formula	case	method	remark	XPS chemical shift of Zn 2p3/2 from the substrate component [eV]
hydroxylated wurtzite ZnO(0001), with 5.6 bridging OH per nm²	surface Zn atom (bonded to 3 O, and to N of the adsorbate; 1.2 Å below the adsorbate-free surface's top heavy atom) beside the adsorbed product of the step O-Ga(NMe2)2* + H2O → O-Ga(NMe2)(OH)* + HNMe2 (earlier: Ga(NMe2)3 monomer binds at O-H and loses NMe2 as HNMe2), coverage 0.92 per nm²	PBEsol ΔSCF on r2SCAN+rVV10 geometries	its lab check passed, but had no case like this; the slab has an unscreened polarization field; the slab's own field lowers the top's lines by roughly 0.2 eV against the substrate's; the product may have lower forms	0.18